Formula; System; Method; Remark; Result
bare rutile GeO2(110); "etch step *Ge + *OH + HF(g) → *Ge-F + H2O(g) (HF turning OH into H2O; once the site has reacted with 1 HF), 1.07 nm² cell"; r2SCAN+rVV10; sensitive to the slab's thickness; "r(Ge-F) at the TS, bond formed 1.96 Å; r(O-H) at the TS, bond formed 1.22 Å; r(F-H) at the TS, bond broken 1.17 Å; r‡(O-Ge), shorter of two cleaved bonds 2.11 Å; r‡(O-Ge), longer of two cleaved bonds 2.11 Å; ν_imag of the transition state (lower bound) 404 cm⁻¹"
amorphous InGaZnO4 (cooled at 270 K/ps); "Zn atom (bonded to 4 O; 3.50 Å from the defect) at interstitial H (charge +1; as a hydroxyl; nearest metals Zn at 2.4 Å, In at 2.6 Å, Ga at 2.6 Å, In at 2.8 Å and In at 2.9 Å)"; r2SCAN; "not checked against measurements; a learned potential made the glass; without the cell's charged background, about 0.2 eV higher per unit of positive charge; with the core hole its sign may differ"; "initial-state zinc 1s core-electron binding energy minus its mean value in the film without defects 0.06 eV; Zn 1s binding energy shift without final-state effects, relative to the same atom in the absence of the defect 0.05 eV"
gas-phase reaction Nb(NMe2)5 + NH3 → Nb(NH2)(NMe2)4 + HNMe2; -; transition-state theory on ωB97M(2)//PBE0-D3(BJ); "not checked against measurements; the barrier from the reactants' complex may be much higher"; "log10 k_eff (s⁻¹) per molecule at 100 Pa co-reactant pressure and 200 °C -1.2; log10 k_eff (s⁻¹) per molecule at 100 Pa co-reactant pressure and 300 °C -0.7; log10 k_eff (s⁻¹) per molecule at 100 Pa co-reactant pressure and 400 °C -0.3"
aqueous conversion of [Cu(C3H6NO3)(H2O)2] (distorted seesaw, singlet, ligand bound by 1 alcohol OH and 1 amine N, protonated at coordinated alcohol O) to [Cu(C3H6NO3)(H2O)] (T-shaped, singlet, ligand bound by 1 amine N and 1 carboxyl O, protonated at alcohol O); "balanced by liquid water; ligand, in any protonation state: L-serinate"; LC-ωPBE-D3(BJ)/SMD//B3LYP-D4 with no outer waters; "not checked against measurements; a structure keeps a stray imaginary mode"; standard free energy change ΔG° at 25 °C -13.6 kJ mol⁻¹